α-Al2O3 in R-3c, No. 167, Cd incorporated on the Al sublattice, charge 0, spin 1/2, about C1 symmetry, nucleus: Cd with 6 O at 2.03 to 2.23 Å, part of the defect, 2.18 Å from the atom with the most spin by DFT-HSE06 (remark: the isotropic part lacks core polarization) => principal ¹¹¹Cd hyperfine value (smallest in size) 299 MHz, principal ¹¹¹Cd hyperfine value (middle in size) 486 MHz, principal ¹¹¹Cd hyperfine value (largest in size) 513 MHz
wurtzite GaN, complex of Cd incorporated on the Ga sublattice and Al incorporated on the Ga sublattice, charge 0, spin 1/2, about Cs symmetry, nucleus: Cd with 4 N at 2.14 to 2.26 Å, part of the defect, 2.26 Å from the atom with the most spin by DFT-HSE06 (remark: the isotropic part lacks core polarization) => principal ¹¹¹Cd hyperfine value (smallest in size) 323 MHz, principal ¹¹¹Cd hyperfine value (middle in size) 467 MHz, principal ¹¹¹Cd hyperfine value (largest in size) 468 MHz